First-principles data

[r2SCAN+rVV10] monoclinic AgGeSiTe4 (space group C2/c): computed band gap = 0.3 eV
[r2SCAN+rVV10] Pd2SnRuTe6 (space group Pnma): net magnetic moment = 0.0 μB per atom
[r2SCAN+rVV10] monoclinic VNb4Ta18CrS16 (space group Pm): formation energy = -0.9 eV per atom
[r²SCAN] Zr2Nb2Mn3 (space group P6/mmm): volume = 17 Å³ per atom
[r²SCAN] cubic BeMgSi(110) surface (space group F-43m): work function = 4.0 eV
[r²SCAN] monoclinic Ga3LaO3 (space group P2_1): density = 6.46 g/cm³, energy above competing phases = 68 meV/atom, cohesive energy = 5.05 eV/atom, states at Fermi level = 0.09 per eV per atom
[r²SCAN] Sr2HfZn (space group P4/nmm): volume = 36 Å³ per atom
[PBEsol+DMFT at 300 K with a fixed double counting, paramagnetic] hexagonal Ga6CrTi11 (space group P-62m), double counting: fixed, bands: pbesol, kelvin: 300: paramagnet's gap by DMFT = 0.0 eV, mass enhancement by DMFT = 1.38, electronic heat capacity coefficient γ by DMFT, per formula unit = 75.2 mJ/(mol K²), paramagnet's largest lasting local moment along one axis by DMFT = 0.87 μB, largest instantaneous local moment along one axis by DMFT = 2.60 μB